{"formula": "Y2TiRuSi2", "sg": "P-4m2", "xc": "r²SCAN", "volume-specific absorption cross-section σ_abs/V of a small sphere in H₂O (400–700 nm) [μm²/μm³]": 16, "volume-specific absorption cross-section σ_abs/V of a small sphere in H₂O (700–1350 nm) [μm²/μm³]": 5.7}
{"formula": "SrCaPdCu", "sg": "Amm2", "xc": "r²SCAN", "volume-specific absorption cross-section σ_abs/V of a small sphere in H₂O (400–700 nm) [μm²/μm³]": 30, "volume-specific absorption cross-section σ_abs/V of a small sphere in H₂O (700–1350 nm) [μm²/μm³]": 7.8}
{"formula": "BaAgZn2", "sg": "Cmcm", "xc": "r²SCAN", "volume-specific absorption cross-section σ_abs/V of a small sphere in H₂O (400–700 nm) [μm²/μm³]": 22, "volume-specific absorption cross-section σ_abs/V of a small sphere in H₂O (700–1350 nm) [μm²/μm³]": 5.7}
{"formula": "Y3InSe2", "sg": "Immm", "xc": "r²SCAN+rVV10", "volume-specific absorption cross-section σ_abs/V of a small sphere in H₂O (400–700 nm) [μm²/μm³]": 22, "volume-specific absorption cross-section σ_abs/V of a small sphere in H₂O (700–1350 nm) [μm²/μm³]": 7.6}
{"formula": "HfTa2P", "sg": "Cmcm", "xc": "r²SCAN", "volume-specific absorption cross-section σ_abs/V of a small sphere in H₂O (400–700 nm) [μm²/μm³]": 12, "volume-specific absorption cross-section σ_abs/V of a small sphere in H₂O (700–1350 nm) [μm²/μm³]": 4.5}
{"formula": "Y3Cu4P4O2", "sg": "I4/mmm", "xc": "r²SCAN", "volume-specific absorption cross-section σ_abs/V of a small sphere in H₂O (400–700 nm) [μm²/μm³]": 10, "volume-specific absorption cross-section σ_abs/V of a small sphere in H₂O (700–1350 nm) [μm²/μm³]": 8.5}
{"formula": "La2MgIn8", "sg": "P4/mmm", "xc": "r²SCAN", "volume-specific absorption cross-section σ_abs/V of a small sphere in H₂O (400–700 nm) [μm²/μm³]": 16, "volume-specific absorption cross-section σ_abs/V of a small sphere in H₂O (700–1350 nm) [μm²/μm³]": 3.0}
{"formula": "Hf7Sb2As2", "sg": "Imm2", "xc": "r²SCAN", "volume-specific absorption cross-section σ_abs/V of a small sphere in H₂O (400–700 nm) [μm²/μm³]": 14, "volume-specific absorption cross-section σ_abs/V of a small sphere in H₂O (700–1350 nm) [μm²/μm³]": 5.2}
{"formula": "Sc3Rh2Al9", "sg": "Immm", "xc": "r²SCAN", "volume-specific absorption cross-section σ_abs/V of a small sphere in H₂O (400–700 nm) [μm²/μm³]": 14, "volume-specific absorption cross-section σ_abs/V of a small sphere in H₂O (700–1350 nm) [μm²/μm³]": 4.1}
{"formula": "ordered Ba0.5Ca0.5Ag5", "sg": "Pmmm", "xc": "r²SCAN", "volume-specific absorption cross-section σ_abs/V of a small sphere in H₂O (400–700 nm) [μm²/μm³]": 54, "volume-specific absorption cross-section σ_abs/V of a small sphere in H₂O (700–1350 nm) [μm²/μm³]": 3.4}
{"formula": "Ba5Se4Br", "sg": "Immm", "xc": "r²SCAN+rVV10", "volume-specific absorption cross-section σ_abs/V of a small sphere in H₂O (400–700 nm) [μm²/μm³]": 0.50, "volume-specific absorption cross-section σ_abs/V of a small sphere in H₂O (700–1350 nm) [μm²/μm³]": 15}
{"formula": "VCoNi2", "sg": "I-4m2", "xc": "r²SCAN", "volume-specific absorption cross-section σ_abs/V of a small sphere in H₂O (400–700 nm) [μm²/μm³]": 6.9, "volume-specific absorption cross-section σ_abs/V of a small sphere in H₂O (700–1350 nm) [μm²/μm³]": 2.5}
{"formula": "ScNiIrSn", "sg": "F-43m", "xc": "r²SCAN", "volume-specific absorption cross-section σ_abs/V of a small sphere in H₂O (400–700 nm) [μm²/μm³]": 14, "volume-specific absorption cross-section σ_abs/V of a small sphere in H₂O (700–1350 nm) [μm²/μm³]": 7.8}
{"formula": "Rh4GaGe3", "sg": "R3", "xc": "r²SCAN", "volume-specific absorption cross-section σ_abs/V of a small sphere in H₂O (400–700 nm) [μm²/μm³]": 11, "volume-specific absorption cross-section σ_abs/V of a small sphere in H₂O (700–1350 nm) [μm²/μm³]": 4.8}
{"formula": "Y4SiTe3", "sg": "Cmmm", "xc": "r²SCAN+rVV10", "volume-specific absorption cross-section σ_abs/V of a small sphere in H₂O (400–700 nm) [μm²/μm³]": 16, "volume-specific absorption cross-section σ_abs/V of a small sphere in H₂O (700–1350 nm) [μm²/μm³]": 13}
{"formula": "VCo2Rh", "sg": "P4/mmm", "xc": "r²SCAN", "volume-specific absorption cross-section σ_abs/V of a small sphere in H₂O (400–700 nm) [μm²/μm³]": 7.5, "volume-specific absorption cross-section σ_abs/V of a small sphere in H₂O (700–1350 nm) [μm²/μm³]": 2.7}
{"formula": "BaMgAg2", "sg": "R3m", "xc": "r²SCAN", "volume-specific absorption cross-section σ_abs/V of a small sphere in H₂O (400–700 nm) [μm²/μm³]": 45, "volume-specific absorption cross-section σ_abs/V of a small sphere in H₂O (700–1350 nm) [μm²/μm³]": 5.4}
{"formula": "YNiGe3", "sg": "Cmmm", "xc": "r²SCAN", "volume-specific absorption cross-section σ_abs/V of a small sphere in H₂O (400–700 nm) [μm²/μm³]": 14, "volume-specific absorption cross-section σ_abs/V of a small sphere in H₂O (700–1350 nm) [μm²/μm³]": 4.3}
{"formula": "Ca2Ga6Al", "sg": "P-3m1", "xc": "r²SCAN", "volume-specific absorption cross-section σ_abs/V of a small sphere in H₂O (400–700 nm) [μm²/μm³]": 10, "volume-specific absorption cross-section σ_abs/V of a small sphere in H₂O (700–1350 nm) [μm²/μm³]": 3.1}
{"formula": "ErMg", "sg": "Pm-3m", "xc": "r²SCAN", "volume-specific absorption cross-section σ_abs/V of a small sphere in H₂O (400–700 nm) [μm²/μm³]": 19, "volume-specific absorption cross-section σ_abs/V of a small sphere in H₂O (700–1350 nm) [μm²/μm³]": 6.3}
{"formula": "tetragonal iron disilicide", "xc": "r²SCAN", "volume-specific absorption cross-section σ_abs/V of a small sphere in H₂O (400–700 nm) [μm²/μm³]": 8.2, "volume-specific absorption cross-section σ_abs/V of a small sphere in H₂O (700–1350 nm) [μm²/μm³]": 4.9}
{"formula": "LaAu2Al", "sg": "Pnma", "xc": "r²SCAN", "volume-specific absorption cross-section σ_abs/V of a small sphere in H₂O (400–700 nm) [μm²/μm³]": 20, "volume-specific absorption cross-section σ_abs/V of a small sphere in H₂O (700–1350 nm) [μm²/μm³]": 4.4}
{"formula": "Cu4Au5Ga", "sg": "P4/mmm", "xc": "r²SCAN", "volume-specific absorption cross-section σ_abs/V of a small sphere in H₂O (400–700 nm) [μm²/μm³]": 26, "volume-specific absorption cross-section σ_abs/V of a small sphere in H₂O (700–1350 nm) [μm²/μm³]": 1.3}
{"formula": "Ta6Rh5Ir", "sg": "Immm", "xc": "r²SCAN", "volume-specific absorption cross-section σ_abs/V of a small sphere in H₂O (400–700 nm) [μm²/μm³]": 10, "volume-specific absorption cross-section σ_abs/V of a small sphere in H₂O (700–1350 nm) [μm²/μm³]": 6.7}